{"compound": "low quartz (SiO2)", "system": "B_Si, charge -1, C2 symmetry, local vibrational mode: the 2nd highest of 2, in a phonon gap", "method": "r²SCAN", "remark": "may lie within the host's longitudinal optical band", "fractional contribution to the mode's kinetic energy from the smaller contributor of 2 oxygen atoms 1.48 Å from the defect's boron": 0.02, "angle between the c axis and the displacement of the defect B atom [deg]": 89}
{"compound": "4H-SiC", "space_group": "P6_3mc, #186", "system": "C_i-O_i, 4H polytype, charge +2, Cs symmetry, local vibrational mode: the 4th highest of 6 found about its light atoms, mostly of atoms other than the defect's C and O, in a phonon gap", "method": "r²SCAN", "remark": "further local modes may be missing", "fractional contribution to the mode kinetic energy from one C neighbor 1.39 Å from the defect's C": 0.48, "mode KE fraction on one nearby C": 0.06, "kinetic energy distribution (KED) fraction for one silicon atom 1.74 Å from the defect's oxygen": 0.03, "fractional contribution to the mode kinetic energy from one C neighbor 1.43 Å from the defect's C": 0.02}
{"compound": "β-Si3N4", "system": "B_Si-P_Si, charge 0, C1 symmetry, local vibrational mode: the 6th highest of 6, in a phonon gap", "method": "r²SCAN", "remark": "may lie within the host's longitudinal optical band", "fractional contribution to the kinetic energy of the mode from one nitrogen atom located 1.61 Å from the defect boron": 0.03, "angle between the c axis and the displacement of the defect B atom [deg]": 57}
{"compound": "diamond cubic Si", "space_group": "Fd-3m", "system": "Sb on Si's site next to interstitial C, charge 0, Cs symmetry, local vibrational mode: the 3rd highest of 3, mostly of atoms other than the defect's C", "method": "r²SCAN", "kinetic energy distribution (KED) fraction for one silicon atom 1.80 Å from the defect's carbon": 0.33, "greater of the fractional contributions to the mode kinetic energy from the 2 Si neighbours 1.77 Å away from the C of the defect": 0.27, "fraction of the mode's kinetic energy on a Si atom 1.77 Å from the defect's C atom (smaller fraction of 2 such atoms)": 0.15}